First-principles data

Within LAK ΔSCF on r²SCAN geometries, a Zn atom (neighbours O at 1.88, 1.90 and 1.90 Å; nearest metal Zn at 2.90 Å; 2.54 Å from the defect) at an O vacancy (charge +2; the missing O was bonded to 2 In and 2 Zn; nearest metals In at 2.4 Å, Zn at 2.5 Å, Zn at 2.5 Å, In at 2.7 Å and Zn at 3.0 Å) in amorphous In-Ga-Zn oxide (In:Ga:Zn = 5:1:3) (remark: not checked against measurements; a learned potential made the glass; without the cell's charged background, about 0.2 eV higher per unit of positive charge) is found to have a core-electron binding energy shift ΔCEBE of Zn 2p from the Zn mean in the defect-free film of 0.81 eV. Within PBEsol on HSE06 geometries, Si-site Ti in sinoite (disilicon dinitride oxide) (charge -2, spin 1, about C1 symmetry, nucleus: N with 2 Si at 1.64 Å and 1 Ti at 2.08 Å, 2.08 Å from the atom with the most spin) (remark: this charge is never the stable one; the ground state is unsure) is found to have a ¹⁴N Fermi contact hyperfine constant of -3.28 MHz, a ¹⁴N anisotropic hyperfine constant b (A∥ = a + 2b) of 0.29 MHz, a ¹⁴N NQCC of 1.05 MHz and a site spin magnetisation (Voronoi-cell integration) of 0.053 electrons.